Computed values

When Ba2Au5Sb2As in P-4m2 is calculated with PBEsol, the energy of formation is -0.48 eV per atom.
We ran LDA on Sr5Pd in P4/mmm and found that its energy of formation is -0.21 eV per atom.
When V4AlSn in I422 is calculated with MS1, the energy of formation is 0.17 eV per atom.
When triclinic Mg₂MnN₃ in P-1 is calculated with PET-OMat-S (machine-learned potential), the energy of formation is -0.57 eV per atom.
We ran MACE-MPA-0 (machine-learned potential) on Pt3Pb7 in Im-3m and found that its energy of formation is -0.12 eV per atom.
We ran PET-OMAD-S (machine-learned potential) on monoclinic Au₂Cu₃ in C2/m and found that its energy of formation is -0.04 eV per atom.
We ran PET-MAD-S 1.6 (machine-learned potential) on trigonal Ge₃TeS₃Se₂ in P3m1 (remark: doubtful: it includes the strain energy of another functional's geometry) and found that its energy of formation is -0.15 eV per atom.
When orthorhombic SrCa₄Bi₂O₂ in Pmm2 is calculated with AM05, the energy of formation is -1.87 eV per atom.
When tetragonal Ca₂ZrPt₇P₃ in I-4m2 is calculated with PBEsol, the energy of formation is -1.05 eV per atom.
When triclinic C₄H₂₄Cl₂N₈NiO₈Te₄ in P-1 is calculated with r²SCAN+rVV10 (remark: doubtful: it includes the strain energy of another functional's geometry), the energy of formation is -0.28 eV per atom.
When tetragonal AgAu₂InSn₂ in P-4m2 is calculated with WC, the energy of formation is -0.09 eV per atom.
We ran optB86b-vdW on trigonal Co₃CuAg₄ in P3m1 (remark: doubtful: it includes the strain energy of another functional's geometry) and found that its energy of formation is 0.26 eV per atom.
We ran PBEsol on tetragonal Ba₄Bi₂O in I4mm and found that its energy of formation is -1.52 eV per atom.
We ran r2SCAN on monoclinic Cd₅BeS₅Se in Cm and found that its energy of formation is -0.80 eV per atom.
We ran LDA on Hf2MnIn in P4/mmm (remark: doubtful: it includes the strain energy of another functional's geometry) and found that its energy of formation is -0.22 eV per atom.
When trigonal HfTi₂C₂ in P3m1 is calculated with r²SCAN-L (remark: doubtful: it includes the strain energy of another functional's geometry), the energy of formation is -0.79 eV per atom.
When monoclinic Ca₂Ag₂ZnNi₇ in Pm is calculated with MACE-MPA-0 (machine-learned potential), the energy of formation is -0.12 eV per atom.
We ran PET-MAD-S 1.6+D3(BJ) (machine-learned potential) on AuCd2GaS4 in I-42m and found that its energy of formation is -0.68 eV per atom.
We ran LDA on tetragonal HfTiAu₂Cu₂In₂ in I-4 (remark: doubtful: it includes the strain energy of another functional's geometry) and found that its energy of formation is -0.12 eV per atom.
We ran HSE06 on trigonal ordered CdSe₀.₂₅Te₀.₇₅ in P3m1 and found that its energy of formation is -0.61 eV per atom.
We ran PET-MAD-S 1.6+D3(BJ) (machine-learned potential) on rhombohedral cadmium indium sulfide in R-3m and found that its energy of formation is -0.82 eV per atom.
When orthorhombic SrInCuS₂Se in Cmcm is calculated with PET-OMat-S (machine-learned potential), the energy of formation is -0.91 eV per atom.
We ran PET-OMat-S (machine-learned potential) on tetragonal TiNbBi in P4/nmm and found that its energy of formation is 0.02 eV per atom.
We ran PBEsol on hexagonal Sc₃Zn₄Si₂ in P-62m and found that its energy of formation is -0.61 eV per atom.